When rhombohedral ScBi$_2$FeO$_6$ (No. 146) is calculated with SevenNet-l3i5 (machine-learned potential), the minimum optical phonon frequency ω$_{min}$ at the Γ point (imaginary modes negative) is 79.27 cm-1.